Computed values

r2SCAN predicts that rhombohedral Al6CuPdBa2 (space group #166) has a R at λ = 450 nm of 57 %, a R at λ = 550 nm of 58 %, a R at λ = 633 nm of 54 % and a R at λ = 650 nm of 54 %.
r2SCAN gives Au6Ga2Al (space group P-62m) a R at λ = 450 nm of 78 %, a R at λ = 550 nm of 80 %, a R at λ = 633 nm of 79 % and a R at λ = 650 nm of 78 %.
r2SCAN+rVV10 predicts that monoclinic Y6TeSe5 (space group #12) has a R at λ = 450 nm of 19 %, a R at λ = 550 nm of 50 %, a R at λ = 633 nm of 67 % and a R at λ = 650 nm of 69 %.
r2SCAN gives tetragonal NbInBiO6 (space group #102) a R at λ = 450 nm of 15 %, a R at λ = 550 nm of 22 %, a R at λ = 633 nm of 21 % and a R at λ = 650 nm of 21 %.